Compound; Space group; System; Method; Remark; Result
sapphire (Al2O3); -; Cu at the Al position (Cu(Al)), net spin moment: 1 μB for charge -1, 0 μB for charge -2; DFT (r2SCAN); "from an extrapolated curve; such barriers missed their lab check, and real ones can be far lower"; classical h⁺ capture barrier (CCD curve crossing, q_initial = -2) 1.50 eV
beta-Ga2O3; C2/m; Zr on Ga's site next to a vacancy of O, on the Ga site with 6 O neighbours at a mean 2.00 Å and the O site with 4 Ga neighbours at a mean 2.01 Å, net spin 1 μB at charge +2 and 0 μB at charge +1, in a metastable form at charge +2 and +1; DFT (r2SCAN); "one charge is never the lowest (negative U); the pair isn't bound at some charges; the host also self-traps holes; such barriers missed their lab check, and real ones can be far lower"; "classical h⁺ capture barrier (CCD curve crossing, q_initial = +1) 0.03 eV; Marcus-theory energy barrier to hole capture, initial charge +1 0.03 eV"